Calculated properties

DFT-PBEsol predicts that the band of the O-H stretch of OH bonded to Al (one mode per cell) at the reacting site before the step O-H* + SiMe3(NMe2) → O-SiMe3* + HNMe2 on hydroxylated α-Al2O3(1-102), with 4.1 terminal OH and 4.1 bridging OH per nm² (1.2 nm² cell) (remark: not checked against measurements; rough, from few k-points) has an infrared band strength per cell, summed over the two in-plane axes of 6.9 km/mol. rev-vdW-DF2 predicts that the band of the antisymmetric deformation of SiH3 bonded to Ge (2 modes per cell) at the reacting site after the step SiH4(g) → SiH3* + H* (at neighbouring atoms of two dimers in one row (bare Ge and bare Ge)) on clean Si(001)-(2×1) surface (2.4 nm² surface cell) (remark: not checked against measurements; the product may have lower forms) has a per-cell infrared absorption intensity for light polarized normal to the surface of 1.4 km/mol. DFT-PBEsol predicts that the band of the antisymmetric C-H stretch of CH3 bonded to C (2 modes per cell) at the reacting site after the step Ru(EtCp)2 → C14H17Ru* + H* (Ru(EtCp)2 dissociates at a C-H bond of an ethyl's CH3) on Ir(111), with a quarter layer of O in fcc hollows (2×2) (1.0 nm² cell) (remark: not checked against measurements; the product may have lower forms) has a per-cell infrared absorption intensity for light polarized normal to the surface of 1.9 km/mol. DFT-PBEsol gives the band of the antisymmetric Si-N stretch of N bonded to Hf and two Si (one mode per cell) at the reacting site after the step N-H* + HfI4 → N-HfI3* + HI on β-Si3N4(0001) surface terminated with 6.0 NH2 and 6.0 NH per nm² (1.5 nm² surface cell) (remark: not checked against measurements; the product may have lower forms) a per-cell infrared absorption intensity for light polarized normal to the surface of 42 km/mol.